BSE on r2SCAN predicts that (SF3)(BF4) in P31c has a X-ray linear dichroism (XLD) at the sulfur K edge of 2.14 Mb and a BSE core-exciton binding energy of the first S K-edge peak of 7.9 eV.